Within r2SCAN, CuSc3 (No. 62) is found to have a reflectivity (450 nm) of 49 %, a reflectivity (550 nm) of 54 %, a reflectivity (633 nm) of 56 % and a reflectivity (650 nm) of 57 %.

Within r2SCAN, Cr4AlMnS8 (No. 216) is found to have a Mn atomic magnetic moment μ(Mn) of -3.99 μB and a Cr atomic magnetic moment μ(Cr) of 2.85 μB.

Cs2TmTe3O12 (R-3m) was studied in r2SCAN, where its Te–O nearest-neighbor distance equals 1.86 Å, its Tm–O nearest-neighbor distance equals 2.19 Å and its Cs–O nearest-neighbor distance equals 3.22 Å.

C12H9F6N4P (No. 4) was studied in r2SCAN+rVV10, where its C 2p orbital occupancy per atom equals 2.7, its occupied C 2p band centre relative to the VBM equals -4.46 eV, its H 1s orbital occupancy per atom equals 0.7, its occupied H 1s band centre relative to the VBM equals -5.62 eV, its P 3p orbital occupancy per atom equals 0.8 and its occupied P 3p band centre relative to the VBM equals -7.24 eV.